- monoclinic BiSbTe3 (space group #10), substitutional Sc impurity at the Sb site, ordered alloy: HSE06 shortest Sc–Te bond length, q = 0 2.96 Å, off-center distance of the Sc dopant, charge state 0 0.18 Å